Simulation summary

HfZrN2 (Pmmn), (001) surface, 16.5 Å film
functional: rev-vdW-DF2
electronic density of states near the Fermi level (within about 0.2 eV): 0.332 states/eV per atom

chromium, slab model of the (001) surface, thickness ≈ 10 Å, Fe substituted for the outermost Cr
functional: PBE
remark: doubtful
electronic density of states near the Fermi level (within about 0.2 eV): 0.958 states/eV per atom
spin polarisation near the Fermi level: -25.20 %
largest atomic spin magnetic moment: 2.571 μ_B